Relaxed structures from a DFT study of B on Ge's site at the 90° Shockley partial in Ge (Fd-3m)

They can include metastable forms and reference structures, such as a clean host or a free molecule. Learned potentials proposed many of the starting structures, and made any amorphous part.

The defect in the dipole's cell (BGe575, charge +1), relaxed in r2SCAN:
576
Lattice="19.6666 -19.7399 -0.006 21.9507 19.7399 -0.0039 0 0 16.0607" pbc="T T T"
Ge 24.1 -13.554 0.042
Ge 19.489 -12.736 0.04
Ge 26.368 -12.683 0.03
Ge 12.452 -10.286 0.037
Ge 19.457 -10.27 -0.006
Ge 14.79 -9.45 0
Ge 32.073 6.042 0.049
Ge 27.422 9.437 0.005
Ge 22.751 10.279 -0.005
Ge 29.756 10.281 0.037
Ge 15.831 12.71 0.035
Ge 22.716 12.745 0.043
Ge 18.103 13.57 0.045
Ge 21.932 -16.854 0.106
Ge 17.281 -16.02 0.097
Ge 17.176 -13.557 0.051
Ge 7.802 -6.953 0.06
Ge 10.132 -6.046 0.053
Ge 10.121 -3.522 0.076
Ge 33.14 -2.963 0.125
Ge 5.28 -2.871 0.12
Ge 36.923 2.878 0.112
Ge 9.039 3.031 0.12
Ge 32.083 3.521 0.071
Ge 4.538 3.729 0.106
Ge 34.402 6.95 0.052
Ge 25.03 13.562 0.052
Ge 17.996 16.027 0.105
Ge 24.922 16.027 0.1
Ge 20.272 16.864 0.109
Ge 39.626 -0.411 0.201
Ge 2.584 0.421 0.209
Ge 4.939 -0.409 0.275
Ge 37.274 0.419 0.27
Ge 32.606 -0.598 0.611
Ge 9.486 0.652 0.553
Ge 11.864 0.668 1.492
Ge 30.186 -0.533 1.763
Ge 16.453 -0.412 1.761
Ge 23.46 -0.4 1.838
Ge 18.815 0.413 1.821
Ge 25.84 0.41 1.798
Ge 29.772 -10.217 1.934
Ge 32.08 -7.074 1.929
Ge 25.227 -6.977 1.938
Ge 20.665 -6.156 1.94
Ge 27.524 -6.17 1.914
Ge 20.788 -3.69 1.899
Ge 27.592 -3.731 1.885
Ge 13.731 -3.631 1.9
Ge 29.887 -2.97 1.882
Ge 16.133 -2.863 1.891
Ge 23.122 -2.849 1.888
Ge 19.105 2.868 1.886
Ge 26.084 2.865 1.876
Ge 12.307 3.05 1.863
Ge 28.49 3.58 1.919
Ge 21.438 3.705 1.894
Ge 14.62 3.758 1.875
Ge 14.678 6.2 1.919
Ge 21.549 6.171 1.941
Ge 16.98 7 1.94
Ge 23.88 6.991 1.949
Ge 10.119 7.107 1.937
Ge 12.429 10.249 1.939
Ge 22.95 -12.729 2.043
Ge 15.966 -10.271 2.012
Ge 22.912 -10.269 1.993
Ge 18.295 -9.452 1.997
Ge 11.284 -9.431 2.046
Ge 25.203 -9.426 1.98
Ge 18.335 -6.983 1.952
Ge 11.302 -6.92 2.048
Ge 34.352 -6.226 2.038
Ge 13.66 -6.118 1.96
Ge 28.556 6.076 1.972
Ge 7.847 6.261 2.049
Ge 30.902 6.902 2.048
Ge 17 9.449 1.984
Ge 30.919 9.415 2.045
Ge 23.914 9.459 1.998
Ge 19.294 10.285 1.996
Ge 26.244 10.271 2.011
Ge 19.254 12.745 2.046
Ge 18.472 -16.847 2.113
Ge 20.767 -16.019 2.104
Ge 13.662 -13.59 2.069
Ge 20.655 -13.558 2.054
Ge 15.987 -12.746 2.053
Ge 6.591 -6.15 2.072
Ge 34.278 -3.79 2.106
Ge 6.51 -3.673 2.114
Ge 36.513 -2.884 2.115
Ge 8.829 -2.769 2.123
Ge 33.372 2.771 2.126
Ge 5.686 2.898 2.125
Ge 35.689 3.676 2.105
Ge 7.91 3.828 2.116
Ge 26.218 12.748 2.054
Ge 21.55 13.569 2.056
Ge 21.437 16.03 2.108
Ge 23.733 16.855 2.117
Ge 1.468 -0.417 2.212
Ge 40.737 0.426 2.205
Ge 36.161 -0.43 2.296
Ge 6.051 0.443 2.306
Ge 8.431 -0.326 2.49
Ge 33.788 0.334 2.487
Ge 12.93 -0.312 3.574
B 29.267 0.319 3.618
Ge 27.17 -0.316 3.726
Ge 15.329 0.426 3.744
Ge 19.941 -0.415 3.834
Ge 22.298 0.425 3.831
Ge 28.626 -9.436 3.944
Ge 28.627 -7.017 3.923
Ge 30.941 -6.31 3.926
Ge 24.13 -6.114 3.939
Ge 30.935 -3.91 3.889
Ge 17.284 -3.697 3.904
Ge 24.268 -3.641 3.894
Ge 19.644 -2.872 3.899
Ge 12.56 -2.763 3.899
Ge 26.588 -2.767 3.868
Ge 29.578 2.46 3.854
Ge 15.671 2.874 3.874
Ge 22.578 2.883 3.897
Ge 17.99 3.696 3.895
Ge 24.94 3.696 3.896
Ge 11.257 3.935 3.896
Ge 18.095 6.159 3.943
Ge 11.26 6.337 3.934
Ge 13.575 7.042 3.931
Ge 13.575 9.464 3.95
Ge 26.368 -12.686 4.045
Ge 19.462 -10.265 4.009
Ge 26.335 -10.249 3.992
Ge 14.781 -9.46 4.014
Ge 21.774 -9.434 3.995
Ge 14.819 -6.972 3.972
Ge 21.817 -6.964 3.952
Ge 17.172 -6.167 3.953
Ge 25.037 6.165 3.951
Ge 20.406 6.992 3.952
Ge 27.39 6.958 3.966
Ge 27.419 9.445 4.013
Ge 20.438 9.457 3.999
Ge 15.867 10.273 3.994
Ge 22.75 10.279 4.01
Ge 29.755 10.283 4.049
Ge 15.83 12.711 4.045
Ge 21.932 -16.854 4.121
Ge 17.282 -16.021 4.112
Ge 17.178 -13.556 4.066
Ge 24.099 -13.555 4.057
Ge 19.491 -12.733 4.055
Ge 12.442 -10.306 4.051
Ge 7.801 -6.952 4.074
Ge 10.132 -6.046 4.068
Ge 10.121 -3.522 4.09
Ge 33.15 -2.996 4.126
Ge 5.28 -2.871 4.136
Ge 36.924 2.877 4.125
Ge 9.039 3.031 4.135
Ge 32.003 3.434 4.074
Ge 4.538 3.728 4.121
Ge 32.049 5.982 4.059
Ge 34.382 6.921 4.065
Ge 22.716 12.745 4.058
Ge 18.103 13.57 4.059
Ge 25.029 13.562 4.067
Ge 17.997 16.026 4.116
Ge 24.922 16.027 4.116
Ge 20.271 16.864 4.124
Ge 39.619 -0.412 4.22
Ge 2.584 0.421 4.225
Ge 4.939 -0.409 4.29
Ge 37.262 0.416 4.286
Ge 32.669 -0.614 4.533
Ge 9.486 0.652 4.568
Ge 30.22 -0.549 5.27
Ge 11.864 0.668 5.507
Ge 25.834 0.412 5.714
Ge 29.889 -2.95 5.837
Ge 16.453 -0.412 5.776
Ge 23.454 -0.397 5.815
Ge 18.816 0.413 5.834
Ge 28.502 3.569 5.847
Ge 29.772 -10.218 5.949
Ge 32.082 -7.079 5.943
Ge 25.231 -6.974 5.95
Ge 27.529 -6.166 5.923
Ge 20.787 -3.691 5.908
Ge 27.599 -3.725 5.871
Ge 13.731 -3.631 5.914
Ge 16.133 -2.863 5.905
Ge 23.12 -2.847 5.891
Ge 19.105 2.869 5.9
Ge 26.09 2.862 5.902
Ge 12.307 3.05 5.879
Ge 21.438 3.705 5.906
Ge 14.62 3.758 5.89
Ge 28.555 6.07 5.948
Ge 14.678 6.2 5.934
Ge 15.964 -10.274 6.026
Ge 22.914 -10.267 6.008
Ge 18.293 -9.453 6.01
Ge 25.205 -9.424 5.993
Ge 18.333 -6.985 5.965
Ge 20.663 -6.156 5.952
Ge 13.66 -6.118 5.974
Ge 21.549 6.171 5.956
Ge 30.901 6.899 6.047
Ge 16.979 7.001 5.954
Ge 23.88 6.991 5.962
Ge 10.119 7.106 5.953
Ge 16.999 9.45 5.999
Ge 23.913 9.459 6.012
Ge 12.43 10.245 5.957
Ge 19.293 10.285 6.011
Ge 26.244 10.271 6.024
Ge 18.472 -16.847 6.128
Ge 20.767 -16.019 6.12
Ge 13.658 -13.596 6.081
Ge 20.656 -13.558 6.069
Ge 15.983 -12.75 6.066
Ge 22.951 -12.728 6.057
Ge 11.284 -9.432 6.058
Ge 11.302 -6.92 6.061
Ge 34.354 -6.234 6.053
Ge 6.591 -6.15 6.087
Ge 34.287 -3.801 6.115
Ge 6.509 -3.673 6.129
Ge 36.515 -2.885 6.129
Ge 8.829 -2.769 6.138
Ge 33.36 2.761 6.113
Ge 5.686 2.897 6.14
Ge 35.682 3.669 6.114
Ge 7.909 3.827 6.131
Ge 7.847 6.26 6.065
Ge 30.919 9.413 6.054
Ge 19.253 12.745 6.062
Ge 26.217 12.748 6.069
Ge 21.549 13.568 6.072
Ge 21.436 16.03 6.123
Ge 23.731 16.854 6.132
Ge 1.468 -0.418 6.227
Ge 40.737 0.426 6.219
Ge 36.131 -0.435 6.311
Ge 6.05 0.443 6.321
Ge 8.431 -0.326 6.506
Ge 33.74 0.322 6.488
Ge 29.296 0.315 7.514
Ge 12.93 -0.312 7.588
Ge 26.896 -0.401 7.74
Ge 19.95 -0.414 7.843
Ge 15.329 0.426 7.759
Ge 22.312 0.425 7.831
Ge 28.629 -7.009 7.935
Ge 30.938 -6.282 7.925
Ge 30.936 -3.871 7.873
Ge 17.287 -3.694 7.918
Ge 24.229 -3.674 7.905
Ge 19.648 -2.87 7.911
Ge 12.56 -2.763 7.914
Ge 26.546 -2.849 7.874
Ge 29.64 2.76 7.892
Ge 15.671 2.875 7.89
Ge 22.575 2.883 7.911
Ge 17.99 3.697 7.91
Ge 24.932 3.701 7.906
Ge 11.258 3.934 7.912
Ge 11.26 6.337 7.949
Ge 13.576 7.04 7.947
Ge 19.456 -10.271 8.023
Ge 26.337 -10.245 8.006
Ge 14.789 -9.451 8.029
Ge 21.768 -9.442 8.009
Ge 28.628 -9.43 7.958
Ge 14.823 -6.965 7.986
Ge 21.805 -6.977 7.965
Ge 17.176 -6.163 7.967
Ge 24.114 -6.137 7.951
Ge 18.094 6.16 7.959
Ge 25.037 6.167 7.964
Ge 27.396 6.944 7.964
Ge 20.406 6.993 7.967
Ge 27.422 9.436 8.02
Ge 13.576 9.461 7.966
Ge 20.437 9.458 8.015
Ge 15.868 10.271 8.011
Ge 22.75 10.279 8.024
Ge 21.932 -16.854 8.136
Ge 17.278 -16.023 8.125
Ge 17.174 -13.558 8.08
Ge 24.1 -13.553 8.072
Ge 19.488 -12.737 8.069
Ge 26.369 -12.683 8.06
Ge 12.451 -10.287 8.065
Ge 7.801 -6.953 8.087
Ge 10.132 -6.047 8.082
Ge 10.121 -3.522 8.105
Ge 33.167 -3.008 8.142
Ge 36.918 2.876 8.136
Ge 32.079 3.517 8.087
Ge 4.538 3.729 8.136
Ge 32.071 6.039 8.072
Ge 34.401 6.948 8.079
Ge 29.756 10.28 8.06
Ge 15.831 12.708 8.062
Ge 22.714 12.746 8.074
Ge 18.103 13.57 8.075
Ge 25.028 13.562 8.082
Ge 17.995 16.027 8.134
Ge 24.921 16.027 8.131
Ge 20.27 16.864 8.139
Ge 5.279 -2.871 8.151
Ge 39.611 -0.411 8.229
Ge 2.583 0.421 8.241
Ge 9.039 3.03 8.151
Ge 4.938 -0.409 8.306
Ge 37.252 0.415 8.294
Ge 32.717 -0.635 8.585
Ge 9.488 0.652 8.584
Ge 30.333 -0.644 9.488
Ge 11.866 0.668 9.523
Ge 16.456 -0.412 9.789
Ge 23.413 -0.398 9.847
Ge 18.819 0.413 9.845
Ge 25.773 0.424 9.776
Ge 32.076 -7.064 9.949
Ge 27.527 -6.173 9.939
Ge 20.78 -3.693 9.925
Ge 27.587 -3.733 9.895
Ge 13.732 -3.629 9.929
Ge 29.898 -3.022 9.879
Ge 16.135 -2.862 9.919
Ge 23.112 -2.853 9.909
Ge 19.104 2.869 9.915
Ge 26.082 2.874 9.912
Ge 12.308 3.05 9.894
Ge 28.485 3.635 9.91
Ge 21.437 3.705 9.921
Ge 14.62 3.759 9.907
Ge 15.965 -10.271 10.041
Ge 22.911 -10.27 10.023
Ge 29.772 -10.216 9.963
Ge 18.294 -9.453 10.026
Ge 25.203 -9.427 10.009
Ge 18.332 -6.984 9.981
Ge 25.227 -6.979 9.965
Ge 20.661 -6.158 9.968
Ge 13.662 -6.116 9.989
Ge 28.548 6.118 9.983
Ge 14.678 6.201 9.952
Ge 21.55 6.171 9.97
Ge 16.979 7.002 9.971
Ge 23.881 6.992 9.976
Ge 10.119 7.108 9.968
Ge 16.998 9.451 10.017
Ge 23.914 9.46 10.027
Ge 12.427 10.256 9.966
Ge 19.293 10.285 10.028
Ge 26.246 10.267 10.034
Ge 18.469 -16.848 10.142
Ge 20.765 -16.02 10.134
Ge 13.662 -13.587 10.097
Ge 20.654 -13.559 10.083
Ge 15.987 -12.746 10.082
Ge 22.949 -12.73 10.072
Ge 11.287 -9.425 10.074
Ge 11.304 -6.915 10.077
Ge 6.592 -6.151 10.101
Ge 34.355 -6.239 10.071
Ge 34.29 -3.807 10.139
Ge 6.51 -3.674 10.144
Ge 36.515 -2.882 10.147
Ge 33.372 2.778 10.14
Ge 35.693 3.677 10.132
Ge 7.91 3.828 10.146
Ge 7.847 6.262 10.079
Ge 30.905 6.916 10.068
Ge 30.92 9.425 10.071
Ge 19.251 12.746 10.079
Ge 26.219 12.745 10.081
Ge 21.548 13.569 10.088
Ge 21.434 16.031 10.14
Ge 23.73 16.854 10.148
Ge 8.829 -2.77 10.153
Ge 1.463 -0.418 10.241
Ge 40.728 0.424 10.233
Ge 5.686 2.898 10.155
Ge 36.149 -0.429 10.335
Ge 6.051 0.443 10.335
Ge 8.431 -0.326 10.52
Ge 33.77 0.339 10.525
Ge 12.934 -0.312 11.605
Ge 29.29 0.325 11.609
Ge 26.89 -0.408 11.764
Ge 15.336 0.425 11.776
Ge 30.943 -3.904 11.917
Ge 17.285 -3.695 11.935
Ge 24.223 -3.678 11.923
Ge 19.644 -2.871 11.929
Ge 26.54 -2.855 11.897
Ge 12.562 -2.762 11.93
Ge 19.935 -0.414 11.864
Ge 22.287 0.428 11.861
Ge 29.648 2.775 11.917
Ge 15.672 2.873 11.905
Ge 22.572 2.885 11.927
Ge 17.99 3.695 11.926
Ge 24.932 3.705 11.925
Ge 11.258 3.936 11.927
Ge 19.456 -10.271 12.039
Ge 26.335 -10.247 12.022
Ge 14.79 -9.449 12.045
Ge 21.768 -9.443 12.025
Ge 28.626 -9.434 11.974
Ge 14.823 -6.964 12.002
Ge 21.803 -6.978 11.981
Ge 28.627 -7.013 11.953
Ge 30.942 -6.306 11.954
Ge 17.175 -6.163 11.983
Ge 24.113 -6.141 11.968
Ge 18.096 6.158 11.974
Ge 25.035 6.173 11.982
Ge 11.259 6.339 11.964
Ge 13.573 7.05 11.962
Ge 20.407 6.991 11.982
Ge 27.389 6.968 11.996
Ge 13.57 9.474 11.982
Ge 20.439 9.456 12.03
Ge 27.419 9.452 12.043
Ge 15.866 10.275 12.03
Ge 22.752 10.279 12.04
Ge 17.281 -16.022 12.142
Ge 17.176 -13.557 12.096
Ge 24.099 -13.554 12.087
Ge 19.489 -12.737 12.085
Ge 26.368 -12.685 12.075
Ge 12.452 -10.284 12.081
Ge 7.802 -6.949 12.104
Ge 10.133 -6.044 12.098
Ge 10.123 -3.52 12.121
Ge 32.086 3.528 12.112
Ge 32.073 6.048 12.091
Ge 34.404 6.952 12.096
Ge 29.757 10.286 12.079
Ge 15.827 12.712 12.085
Ge 22.716 12.745 12.088
Ge 18.1 13.572 12.092
Ge 25.031 13.557 12.097
Ge 24.923 16.024 12.146
Ge 21.931 -16.854 12.151
Ge 33.164 -3.006 12.159
Ge 5.28 -2.872 12.165
Ge 36.922 2.878 12.156
Ge 9.039 3.031 12.165
Ge 4.537 3.729 12.151
Ge 17.991 16.029 12.154
Ge 20.268 16.864 12.158
Ge 4.939 -0.41 12.319
Ge 39.615 -0.411 12.252
Ge 2.583 0.421 12.253
Ge 37.256 0.417 12.323
Ge 32.719 -0.631 12.614
Ge 9.487 0.652 12.598
Ge 11.866 0.668 13.537
Ge 30.344 -0.644 13.571
Ge 16.458 -0.412 13.81
Ge 25.771 0.423 13.798
Ge 20.78 -3.693 13.942
Ge 27.584 -3.734 13.918
Ge 13.733 -3.629 13.946
Ge 29.895 -3.026 13.903
Ge 16.135 -2.862 13.937
Ge 23.113 -2.854 13.929
Ge 23.412 -0.399 13.863
Ge 18.822 0.412 13.873
Ge 19.104 2.868 13.931
Ge 26.08 2.874 13.929
Ge 12.307 3.051 13.909
Ge 28.483 3.633 13.935
Ge 21.436 3.705 13.939
Ge 14.62 3.759 13.92
Ge 22.911 -10.269 14.039
Ge 29.771 -10.215 13.981
Ge 18.294 -9.453 14.041
Ge 25.203 -9.428 14.025
Ge 32.074 -7.063 13.985
Ge 18.332 -6.984 13.997
Ge 25.226 -6.98 13.982
Ge 20.661 -6.159 13.984
Ge 27.525 -6.174 13.957
Ge 13.662 -6.115 14.005
Ge 28.548 6.116 14.001
Ge 14.678 6.202 13.963
Ge 21.55 6.17 13.988
Ge 16.98 7 13.985
Ge 23.88 6.993 13.995
Ge 10.118 7.109 13.984
Ge 17 9.449 14.031
Ge 23.914 9.461 14.044
Ge 12.426 10.258 13.991
Ge 19.294 10.285 14.041
Ge 20.767 -16.019 14.15
Ge 13.662 -13.588 14.115
Ge 20.655 -13.558 14.099
Ge 15.987 -12.746 14.098
Ge 22.95 -12.73 14.088
Ge 15.965 -10.271 14.057
Ge 11.288 -9.425 14.091
Ge 11.304 -6.915 14.093
Ge 6.592 -6.15 14.119
Ge 34.35 -6.225 14.094
Ge 35.691 3.675 14.149
Ge 7.846 6.262 14.095
Ge 30.906 6.917 14.089
Ge 30.92 9.426 14.088
Ge 26.246 10.268 14.06
Ge 19.253 12.745 14.092
Ge 26.219 12.745 14.102
Ge 21.55 13.568 14.102
Ge 18.472 -16.847 14.159
Ge 34.275 -3.789 14.169
Ge 6.51 -3.673 14.16
Ge 36.509 -2.878 14.168
Ge 8.829 -2.769 14.168
Ge 40.741 0.427 14.247
Ge 33.372 2.771 14.163
Ge 5.686 2.898 14.17
Ge 7.909 3.828 14.161
Ge 21.437 16.03 14.155
Ge 23.733 16.853 14.162
Ge 1.47 -0.418 14.255
Ge 36.138 -0.426 14.361
Ge 6.05 0.443 14.35
Ge 8.431 -0.325 14.535
Ge 33.746 0.33 14.579
Ge 12.93 -0.312 15.619
Ge 29.3 0.309 15.704
Ge 26.894 -0.401 15.784
Ge 15.329 0.426 15.79
Ge 24.229 -3.676 15.942
Ge 19.649 -2.87 15.948
Ge 12.56 -2.763 15.945
Ge 26.546 -2.849 15.923
Ge 19.954 -0.414 15.888
Ge 22.316 0.424 15.895
Ge 29.643 2.766 15.939
Ge 15.671 2.875 15.92
Ge 22.574 2.883 15.944
Ge 17.99 3.696 15.942
Ge 24.929 3.702 15.943
Ge 11.257 3.935 15.942
Ge 26.335 -10.246 16.039
Ge 21.768 -9.442 16.041
Ge 28.626 -9.432 15.99
Ge 14.824 -6.964 16.018
Ge 21.804 -6.977 15.997
Ge 28.625 -7.011 15.972
Ge 30.933 -6.282 15.982
Ge 17.177 -6.163 16
Ge 24.114 -6.138 15.985
Ge 30.927 -3.873 15.958
Ge 17.288 -3.694 15.952
Ge 18.095 6.159 15.989
Ge 25.037 6.168 15.999
Ge 11.26 6.338 15.979
Ge 27.396 6.945 16.026
Ge 13.575 7.042 15.976
Ge 20.406 6.992 15.998
Ge 13.575 9.463 15.996
Ge 20.438 9.457 16.045
Ge 15.867 10.272 16.042
